DFT results

When interstitial O in α-GeTe (R3m) (in the growth that favours it most, with chemical potentials relative to the elements of -2.81 eV for O) is calculated with r2SCAN+rVV10 with HSE06 band edges (remark: a lower state may be missing; not checked against measurements), the formation energy in the 0 charge state with the Fermi level at the valence band maximum is 2.08 eV, the formation energy in the -2 charge state with the Fermi level at the valence band maximum is 2.26 eV and the defect formation energy with E_F halfway between the VBM and CBM is 1.54 eV.
We ran optB88-vdW//rev-vdW-DF2 on Ru(cyclo[CCHCHCHCHCH])(chd) adsorbed on Ru(0001) precovered with 7.5 CO per nm² (1.59 nm² cell, chd: 1,3-cyclohexadiene) (remark: the same calculation in rev-vdW-DF2 missed its lab check on clean surfaces) and found that its reaction energy of formation from solid ruthenium, gaseous CH₄ and gaseous H₂ is 10.89 eV and its adsorption energy penalty vs. the clean surface (positive = weaker binding) is 0.69 eV.
We ran optB88-vdW//r2SCAN+rVV10 on the reaction [C6H6N]* + Hf(OiPr)4 → OiPr* + [C6H6N]Hf(OiPr)3 (Hf(OiPr)4 = tetraisopropoxohafnium) at a full inhibitor layer of aniline (bound by aniline → C6H6N* + ½ H2; 5.4 per nm²), less one molecule per cell, on bare Cu(111) surface (1.48 nm² cell) (remark: not checked against measurements; a surface atom is drawn up, over an unknown barrier; an inhibitor lifts off the surface, over an unknown barrier; from a constrained structure, not a true saddle) and found that its E_TS relative to the separated reactants is 1.49 eV and its E_TS − E_IS, with the adsorbed state as initial state (IS) is 2.69 eV.
When the decomposition of Zn(C₂H₅)* to Zn* + C₂H₅* over Mo(110) is calculated with RPBE//rev-vdW-DF2 (remark: this method puts whole depositions too far uphill), the energy change of the surface reaction, each species adsorbed on its own is -0.22 eV.
When the gas-phase reaction Ge(iPr-amd)2 + H2O → Ge(OH)(iPr-amd) + HiPr-amd (iPr-amd: N,N'-diisopropylacetamidinato) is calculated with ωB97M-V//PBE0-D3(BJ) (remark: not checked against measurements; the reactants first form a complex; the barrier from the reactants' complex may be much higher), the one-step enthalpic barrier at 298 K, measured from the isolated reactants is -2.1 kJ mol⁻¹, the single-step Gibbs energy of the transition state relative to separated reactants at 298 K and 1 bar is 45 kJ mol⁻¹, the single-step Gibbs energy of the transition state relative to separated reactants at 500 K and 1 bar is 77 kJ mol⁻¹ and the single-step Gibbs energy of the transition state relative to separated reactants at 700 K and 1 bar is 109 kJ mol⁻¹.
When interstitial fluorine at the Σ3 (112)[1-10] symmetric tilt GB in IrAl (CsCl structure type) (most stable site, one solute atom per 0.88 nm²) is calculated with DFT-r2SCAN, the smallest F-Al spacing around the F solute is 1.74 Å, the smallest F-Ir spacing around the F solute is 2.39 Å, the atoms-in-molecules (AIM) charge of the F solute atom is -1.05 e and the F solute Voronoi volume is 10.4 Å3.
We ran ωB97M-V on the gas-phase reaction RhF3 + SiH4 → RhHF2 + SiH3F and found that its magnitude of the imaginary vibrational frequency at the first-order saddle point is 171 cm^-1, its d(Si-H) of the breaking bond in the transition state is 1.707 Å, its d(Rh-F) of the breaking bond in the transition state is 1.974 Å, its d_TS(Rh-H), forming bond is 1.679 Å and its d_TS(F-Si), forming bond is 1.934 Å.
When an inhibitor layer of benzotriazole (bound by benzotriazole + OH* → C6H4N3* + H2O) on amorphous Al₂O₃ surface bearing 7.2 OH groups per nm² (1.11 nm² cell, 0.9 molecules per nm²) is calculated with r2SCAN+rVV10 (remark: one patch of a glass that a learned potential made; the slab has a lower form), the average N-Al bond length to the surface is 1.99 Å, the mean Bader charge summed over the atoms of a molecule's largest adsorbed fragment is -0.88 e and the inhibitor-induced change in the dipole moment of the cell, relative to the uninhibited surface, positive if its positive end points away from the surface is 0.23 e Å.
When sphalerite-type Al₀.₇₅Sc₀.₂₅N with Lu occupying 4.17% of the cation sublattice (stress-free, one quasi-random Al34Sc12Lu2N48 cell) is calculated with r2SCAN+rVV10, the volume per cation is 23.09 Å3.
We ran HSE06 on r2SCAN+rVV10 geometries on dual cation-doped m-ZrO₂ (P21/c) with Al on 6.25% and Gd on 6.25% of cation sites and charge-compensating vacancies on 3.12% of O sites (stress-free, one quasi-random Zr28Al2Gd2O62 cell) (remark: not checked against measurements; a more distorted form of the stress-free polar phase is lower; 4f levels left out) and found that its highest occupied energy level vs. that of the polar Pca2_1 polymorph, aligned on the anions is -0.01 eV and its conduction band edge relative to that of the polar Pca21 phase, with levels aligned at the anions is 0.09 eV.
When AlMe3 adsorbed on bare β-Si3N4(0001) (coverage 0.67 per nm², intact) is calculated with r2SCAN+rVV10 (remark: not checked against measurements; the surface is metastable, as it has a lower form; at best metastable, as a reacted form is lower in r2SCAN+rVV10), the adsorption energy with respect to half a free trimethylaluminum dimer is -2.42 eV.
When an O atom (bonded to 2 In and 1 Zn; to 2 In and 2 Zn without the defect; 3.82 Å from the defect) at interstitial H (charge +1; as a hydroxyl; nearest metals In at 2.5 Å, In at 2.7 Å, In at 2.7 Å, Zn at 2.8 Å and Zn at 3.0 Å) in amorphous In-Ga-Zn oxide (In:Ga:Zn = 5:1:6) is calculated with DFT-r2SCAN (remark: not checked against measurements; a learned potential made the glass; without the cell's charged background, about 0.2 eV higher per unit of positive charge; with the core hole its sign may differ), the O 1s binding energy shift in the initial-state approximation, relative to the O mean in the pristine film is -0.09 eV and the initial-state chemical shift of the O 1s XPS binding energy from the same atom's defect-free value is 0.07 eV.